Computed values

With HSE06, we obtain for interstitial hafnium diffusion in SiC (4H, q=+4) (remark: this method missed its lab check) an E_mig (within the (0 0 1) plane) of 2.26 eV.
With r²SCAN, we obtain for CaPdSi (010) (space group P21/c) (CaPdSi termination above CaPdSi) a surface energy of 1.21 J/m².
Calculations on SrTiO3 (001) (space group P21/m) (O termination above Sr) with r²SCAN yield a surface relaxation Δz of the outer O atoms (relative to the slab center, outward positive) of -0.10 Å.
Calculations on a H_{i} center in CaGa2S4 (space group Fddd) (growth conditions giving the lowest defect formation energy) with r2SCAN with HSE06 band edges yield a defect formation energy with E_F halfway between the VBM and CBM of 1.81 eV.
With r2SCAN+rVV10, we obtain for Cd2Ge2As3P (11-1) (space group C2) (CdAs termination above Ge, from the bulk band edges) an electron affinity χ of 4.57 eV.
Calculations on the P_{Te}-V_{Zn} associate in ZnTe with HSE06 (remark: P_Te–v_Zn can rearrange into a lower defect) yield a metastable (0/1−) level relative to the valence band maximum of 0.21 eV and a metastable (0/1−) level's depth below the conduction band minimum of 2.02 eV.
Calculations on interstitial Cl in CsAgCl2 (space group Cmcm) (in the growth that favours it most) with r2SCAN+rVV10 with HSE06 band edges (remark: further charges may be stable) yield a defect formation energy with E_F halfway between the VBM and CBM of 0.87 eV.
With HSE06, we obtain for the (100) surface of MnSiO3 (space group P21/c) (ending in half a plane of Mn over 2 O, from the bulk band edges) an electron affinity χ of 0.24 eV.
With r²SCAN, we obtain for SrPtGe3 (101) (space group I4mm) (Sr termination above Ge and, on the other side, Ge termination above Ge and Pt) an avg. surface energy γ_s of 0.92 J/m² and an average of the principal surface stresses (mean of both faces, tension positive) of 1.3 N/m.
Calculations on CaPd2Si2 (001) (space group I4/mmm) (Si termination above 2 Pd) with r²SCAN yield a work function Φ of 4.60 eV.
Calculations on Sr3Te2S (10-11) (space group P-3m1) (half a plane of S termination above Sr) with r2SCAN+rVV10 yield a direction-averaged surface stress (tensile positive) of -0.2 N/m.
With HSE06, we obtain for F on O's site in beta-Li3TaO4 (space group C2/c) (site 8f at 0.2 0.12 0.37) (remark: further charges may be stable) a (1+/1−) level relative to the valence band maximum of 4.98 eV and a (1+/1−) level's depth below the conduction band minimum of 1.23 eV.